Calculated properties

[r2SCAN+rVV10 shifted to the HSE06 gap] ordered Ba₀.₅Ca₀.₅Te in C2/m: n (λ = 589 nm, E at 29° to a) = 2.59, refractive index n_b at 589 nm = 2.59, principal index of refraction at λ = 589 nm with vibration direction 19° from c = 2.61
[r2SCAN shifted to the HSE06 gap] NaMg2IO6 in Pnnm: index of refraction along a at a wavelength of 589 nm = 1.78, refractive index n_b at 589 nm = 1.73, refractive index n in the crystallographic c direction at λ = 589 nm = 1.76
[r2SCAN+rVV10 shifted to the HSE06 gap] CeLaSiCl₂ in P3m1: n_o(589 nm) = 2.48, refractive index n in the crystallographic c direction at λ = 589 nm = 3.35
[r2SCAN+rVV10 shifted to the HSE06 gap] AgP₃Se₆ in C2: RI at 589 nm (close to the ab-plane normal) = 3.49, refractive index n_b at 589 nm = 4.42, n (λ = 589 nm, E at 3° to a) = 4.72
[r2SCAN+rVV10 shifted to the HSE06 gap] NbTlOI₄ in C2: principal index of refraction at λ = 589 nm with vibration direction 25° from c = 2.48, n (λ = 589 nm, E at 41° to a) = 2.90, refractive index n_b at 589 nm = 2.79
[r2SCAN shifted to the HSE06 gap + spin-orbit coupling] Pb₂CN₂Br₂ in C2/m: principal index of refraction at λ = 589 nm with vibration direction 18° from c = 2.32, refractive index n_b at 589 nm = 2.39, n (λ = 589 nm, E at 10° to a) = 2.96
[r2SCAN shifted to the HSE06 gap] cesium fluoride CsF₂ in I4/mmm: n_o(589 nm) = 1.43, refractive index n in the crystallographic c direction at λ = 589 nm = 1.84
[r2SCAN+U shifted to the HSE06 gap] CaNiFeO(PO4)2 in Pnma: index of refraction along a at a wavelength of 589 nm = 1.86, refractive index n_b at 589 nm = 2.12, refractive index n in the crystallographic c direction at λ = 589 nm = 1.73
[r2SCAN shifted to the HSE06 gap] Gd2NF3 in C2/m: n (λ = 589 nm, E at 33° to a) = 1.90, principal index of refraction at λ = 589 nm with vibration direction 43° from c = 1.95, refractive index n_b at 589 nm = 1.98
[r2SCAN+U shifted to the HSE06 gap] Fe₂Ti₃SbP₆O₂₄ in P1: principal index of refraction at λ = 589 nm with vibration direction 56° from c = 1.86, RI at 589 nm (vibration direction 54° from b) = 1.87, principal index of refraction at λ = 589 nm with vibration direction 35° from c = 2.12
[r2SCAN shifted to the HSE06 gap] La6ZnGe2S14 in P3: n_o(589 nm) = 2.68, refractive index n in the crystallographic c direction at λ = 589 nm = 2.67
[r2SCAN shifted to the HSE06 gap + spin-orbit coupling] CdCs₂I₂Cl₂ in I4/mmm: n_o(589 nm) = 1.86, refractive index n in the crystallographic c direction at λ = 589 nm = 1.97
[r2SCAN shifted to the HSE06 gap] Co2Sn3Se3 in R-3: n_o(589 nm) = 5.26, refractive index n in the crystallographic c direction at λ = 589 nm = 5.03
[r2SCAN shifted to the HSE06 gap] Bi₂EuO₄I in P4/mmm: n_o(589 nm) = 2.50, refractive index n in the crystallographic c direction at λ = 589 nm = 2.38
[r2SCAN shifted to the HSE06 gap] WDyO₄Br in P1̄: RI at 589 nm (vibration direction 13° from b) = 1.94, n (λ = 589 nm, E at 17° to a) = 2.01, refractive index along c* at a wavelength of 589 nm = 2.05
[r2SCAN+rVV10 shifted to the HSE06 gap] ordered Cs₀.₅Na₀.₅Br in P4/nmm: n_o(589 nm) = 1.66, refractive index n in the crystallographic c direction at λ = 589 nm = 1.67
[r2SCAN+rVV10 shifted to the HSE06 gap] BaAg2SnTeSe3 in P1: RI at 589 nm (vibration direction 47° from b) = 2.94, n (λ = 589 nm, E at 36° to a) = 3.28, RI at 589 nm (close to the ab-plane normal) = 3.35
[r2SCAN+rVV10 shifted to the HSE06 gap] CHCuN7 in P212121: index of refraction along a at a wavelength of 589 nm = 1.94, refractive index n_b at 589 nm = 2.21, refractive index n in the crystallographic c direction at λ = 589 nm = 1.71
[r2SCAN+rVV10 shifted to the HSE06 gap] C₈H₁₀I₂ in C2/c: principal index of refraction at λ = 589 nm with vibration direction 18° from c = 1.79, n (λ = 589 nm, E at 19° to a) = 1.82, refractive index n_b at 589 nm = 1.98
[r2SCAN+rVV10 shifted to the HSE06 gap] C15H18ClNO2 in P-1: RI at 589 nm (vibration direction 32° from b) = 1.56, n (λ = 589 nm, E at 49° to a) = 1.79, principal index of refraction at λ = 589 nm with vibration direction 38° from c = 1.89
[r2SCAN shifted to the HSE06 gap] CeLi₂TeO₆ in R3̄: n_o(589 nm) = 2.00, refractive index n in the crystallographic c direction at λ = 589 nm = 2.13
[r2SCAN+rVV10 shifted to the HSE06 gap] rubidium sodium niobium chloride RbNaNbCl₆ in P3̄1c: n_o(589 nm) = 1.68, refractive index n in the crystallographic c direction at λ = 589 nm = 1.72
[r2SCAN+rVV10 shifted to the HSE06 gap] Au(HF2)F4 in C2: n (λ = 589 nm, E at 33° to a) = 1.81, refractive index n_b at 589 nm = 1.82, principal index of refraction at λ = 589 nm with vibration direction 39° from c = 1.96
[r2SCAN+rVV10 shifted to the HSE06 gap] Cs5IF4 in C2/m: refractive index n_b at 589 nm = 1.62, n (λ = 589 nm, E at 48° to a) = 1.63, principal index of refraction at λ = 589 nm with vibration direction 21° from c = 1.65
[r2SCAN shifted to the HSE06 gap] PtLiIO₆ in P3̄1c: n_o(589 nm) = 2.32, refractive index n in the crystallographic c direction at λ = 589 nm = 2.00
[r2SCAN+rVV10 shifted to the HSE06 gap] bismuth indium gallium sulfide BiIn₂GaS₆ in P2₁/m: principal index of refraction at λ = 589 nm with vibration direction 13° from c = 2.88, n (λ = 589 nm, E at 40° to a) = 2.92, refractive index n_b at 589 nm = 2.98
[r2SCAN+rVV10 shifted to the HSE06 gap] SeS in Fddd: index of refraction along a at a wavelength of 589 nm = 2.60, refractive index n_b at 589 nm = 2.17, refractive index n in the crystallographic c direction at λ = 589 nm = 2.25
[r2SCAN+rVV10 shifted to the HSE06 gap] cesium thulium yttrium sulfide Cs₃Tm₂YS₆ in C2/m: refractive index along c* at a wavelength of 589 nm = 2.23, refractive index n_b at 589 nm = 2.29, index of refraction along a at a wavelength of 589 nm = 2.29
[r2SCAN+U+rVV10 shifted to the HSE06 gap] potassium thallium titanium bromide KTl₂TiBr₆ in P1̄: RI at 589 nm (vibration direction 25° from b) = 2.03, n (λ = 589 nm, E at 55° to a) = 2.05, n (λ = 589 nm, E at 36° to a) = 2.06
[r2SCAN+rVV10 shifted to the HSE06 gap] lanthanum magnesium indium telluride LaMgInTe₃ in Cmcm: index of refraction along a at a wavelength of 589 nm = 3.60, refractive index n_b at 589 nm = 3.47, refractive index n in the crystallographic c direction at λ = 589 nm = 3.34
[r2SCAN shifted to the HSE06 gap] Pr2Cu2O5 in Pbam: index of refraction along a at a wavelength of 589 nm = 2.48, refractive index n_b at 589 nm = 2.37, refractive index n in the crystallographic c direction at λ = 589 nm = 2.77
[r2SCAN shifted to the HSE06 gap] strontium calcium zirconium oxide SrCaZr₂O₆ in Cmmm: index of refraction along a at a wavelength of 589 nm = 2.02, refractive index n_b at 589 nm = 2.01, refractive index n in the crystallographic c direction at λ = 589 nm = 2.03